Simulation summary

According to r²SCAN, a (201) slab of CdCe2Pd2 [P4/mbm, No. 127] (terminated by a half layer of Cd, with Ce beneath) has an atom-projected moment m of the Ce atoms closest to the surface of 1.09 μB.

At the r2SCAN+U level, a (10-14) slab of O3-type CrKO2 (O-terminated, with KCr beneath) shows an atom-projected moment m of the Cr atoms closest to the surface of 2.38 μB.

According to r2SCAN+U, a (001) slab of MoO8ScSr4 [P2/m, No. 10] (terminated by 2 O, with 2 Sr beneath) has an atom-projected moment m of the Mo atoms closest to the surface of 0.52 μB.

According to r²SCAN, a (10-1) slab of GdP5 [P21/m, No. 11] (terminated by 2 P, with GdP2 beneath) has an atom-projected moment m of the Gd atoms closest to the surface of 7.04 μB.